Simulation summary

- V8MoW3Ni4 [I4/mmm, no. 139]: r²SCAN DOS within ~0.4 eV of EF 1.149 states/eV per atom
- La2Y4Sn3O2 [I4/mmm, no. 139], (101) surface plane, film thickness 4.6 Å: HSE06 (remark: doubtful: it includes the strain energy of another functional's geometry) surface energy 0.9 J m-2
- CaIn2Ir4Ge4 [I-42m, no. 121], (001) surface plane, film thickness 13.1 Å: vdW-DF3-opt1 DOS within ~0.2 eV of EF 0.432 states/eV per atom
- Sc3MnNi2 [P4/mmm, no. 123], (110) surface plane, film thickness 8.8 Å: r²SCAN work function Φ 3.4 eV
- AgCu2Sn4 [R-3m, no. 166], (10-11) surface plane, film thickness 11.2 Å: PET-MAD-S 1.6 (machine-learned potential) surface energy 0.7 J m-2
- Ti4SiN2 [Cmcm, no. 63]: r²SCAN DOS within ~0.4 eV of EF 0.492 states/eV per atom
- Fe8CoRhPt2 [C2/m, no. 12]: mBEEF DOS within ~0.4 eV of EF 0.646 states/eV per atom, spin polarization near the Fermi level -59.13 %, largest local spin magnetic moment μ_spin 3.017 μ_B
- AgAu3Sn [C2/c, no. 15], (110) surface plane, film thickness 9.1 Å: optB88-vdW DOS within ~0.2 eV of EF 0.260 states/eV per atom
- NbRh [P4/mmm, no. 123], substitutional manganese on the rhodium site, 1 in every 16 substituted: PBEsol (remark: doubtful) ΔE_sub 1.4 eV
- Hf5Co4Zn [P4/mmm, no. 123]: r²SCAN (remark: doubtful) lowest optical-branch frequency at the BZ center (negative for an imaginary mode) 49.32 1/cm
- BaLaFeO4 [I4mm], (100) surface, 7.5 Å film: HSE06 largest local spin magnetic moment μ_spin 4.115 μ_B
- TaMoN [P4/nmm, no. 129], (110) surface plane, film thickness 10.8 Å: HSE12s DOS within ~0.2 eV of EF 0.295 states/eV per atom
- Ag2CdSnSe4 [I-42m, no. 121], substitutional tellurium on the selenium site, 1 in every 20 substituted: PBEsol calculated energy of the lowest unoccupied state relative to the highest occupied state 0.000 eV
- La2Pd4InAl3 [C222], neutral Pd-on-Al antisite (4-fold site), 30-atom cell, from the pure elements: HSE06 (remark: doubtful: it includes the strain energy of another functional's geometry) E_form 0.1 eV
- TaNbN2 [Imm2, no. 44], (100) surface plane, film thickness 7.2 Å: HSE06 work function Φ 4.8 eV
- ZrVO4 [C2/m, no. 12], neutral argon interstitial, 36 atoms/cell: r²SCAN net magnetic moment of the simulation cell (spin only) 6 μ_B, largest local spin magnetic moment μ_spin 0.799 μ_B
- In2Te, (110) thin film, roughly 12 Å in thickness, outermost In sites occupied by Ag: PBEsol DOS within ~0.2 eV of EF 0.184 states/eV per atom
- NiAgCu2In8 [C222, no. 21], substitutional lithium on the copper site (next to 8 In and 2 Ni), 1 in every 6 substituted: r²SCAN ΔE_sub -0.4 eV
- CaTi2WO8 [C2/m, no. 12], (010) surface plane, film thickness 9.6 Å: LDA ionization potential 7.3 eV
- Ti3Ge2 [P4/mbm, no. 127]: PBEsol DOS within ~0.2 eV of EF 0.861 states/eV per atom
- Sr2Rh4InAs3 [P-4m2, no. 115], neutral rhodium monovacancy (site 1 of 3), 30-atom supercell, elemental reference states: vdW-DF (remark: doubtful: it includes the strain energy of another functional's geometry) E_form 0.5 eV
- CuAl2-type AgIn2, (100) surface plane, film thickness 13.6 Å: HSE06 (remark: doubtful: it includes the strain energy of another functional's geometry) surface energy 0.7 J m-2
- Ca2PtAl3 [P63/mmc], neutral Ca vacancy, 36-atom cell, from the pure elements: r²SCAN+SOC (remark: doubtful: it includes the strain energy of another functional's geometry) E_form 2.0 eV
- Ni5CuAl4 [P4/mmm, no. 123], (110) surface plane, film thickness 4.1 Å: r²SCAN average nearest-neighbor distance 2.415 Å, slab thickness between the outermost nuclei 2.330 Å, smallest interatomic separation 2.376 Å